Simulation summary

Calculations on C24H30CdN4O10S2 (C2) with r2SCAN+rVV10 yield an elastic constant C11 of 72.7 GPa, an elastic constant C12 of 17.3 GPa, an elastic constant C13 of 19.2 GPa, an elastic constant C22 of 31.4 GPa, an elastic constant C23 of 10.5 GPa and an elastic constant C33 of 16.5 GPa.